With GW (G₀W₀@r2SCAN), we obtain for a (100) slab of plattnerite (PbO2) (10.0 Å thin film) a calculated Eg^dir of 1.374 eV. With HSE06, we obtain for the (001) BeRbI3 surface [C2/m] (12.0 Å thin film) a calculated Eg^dir of 5.024 eV.